DFT results

r2SCAN predicts that Sc4As3Se in Cmmm has a γ (most stable face and termination) of 0.59 J/m2 and a work function Φ for the most stable facet and termination of 3.36 eV. r²SCAN+rVV10 gives SnZn5La2 in Cmcm a γ (most stable face and termination) of 0.89 J/m2. r²SCAN+rVV10 gives Ta5Re in P4/mmm a γ (most stable face and termination) of 2.92 J/m2 and a work function Φ for the most stable facet and termination of 4.98 eV. r2SCAN predicts that Sc2CuSi in P21/m has a γ (most stable face and termination) of 1.18 J/m2 and a work function Φ for the most stable facet and termination of 3.05 eV.